Simulation summary

rhombohedral Bi(0001) deposited on orthorhombic Ru5Si3(110); r²SCAN+rVV10; work of separation W_sep 2.05 J m⁻²; d_min (film–substrate) 2.69 angstrom; work function difference (Bi minus Ru5Si3) -0.585 eV